Simulation summary

Formula & System & Method & Remark & Result \\
\hline
regular Si-Si bond with added 2 Cl near the interface of nitrided SiO$_2$ on Si(001) & 1.2 Å into the Si from interface 1 & HISS & one site in one model; a metastable level in HSE06; the passivant doesn't stay bonded at the defect; the same calculation in HSE06 missed its lab check & E$_t$ − E$_v$ (-1/-2), Si 0.80 eV \\
interstitial H near the interfaces of the Si(001)/SiO$_2$/HfO$_2$ stack & 0.5 Å into the amorphous SiO2 from interface 4, the lower (001) face of Si against SiO2, bonded to 1 O at charge +1, bonded to 1 Si at charge -1 & r2SCAN & one site in one model; its depth differs with its charge; the same calculation in HSE06 missed its lab check & E$_t$ − E$_v$ (+1/-1), Si 0.17 eV \\